- LiZnI3 (P-1, no. 2): r2SCAN + SOC valence-band spin splitting Δ_v 0.00 meV, k-linear spin-splitting coefficient of the valence band 0.00 eV Å, conduction-band spin splitting 0.00 meV, spin-splitting coefficient α_CB 0.00 eV Å
- Er2UO6 (Immm, no. 71): r²SCAN volume 12.2 Å3/atom
- Sc4Pd3Pt (R-3m, no. 166): r²SCAN free-carrier plasma frequency 5.76 eV, root-mean-square Fermi velocity 6.11 ×10⁵ m/s, product of electrical resistivity ρ and carrier mean free path λ 9.48 ×10⁻¹⁶ Ω m², smallest intraband plasma frequency 5.73 eV, max. plasma freq. 5.78 eV, ρ_0λ along the best axis 9.40 ×10⁻¹⁶ Ω m²
- C14H14Cl2N4Zn (P21): r²SCAN r2SCAN band gap without spin-orbit coupling 4.47 eV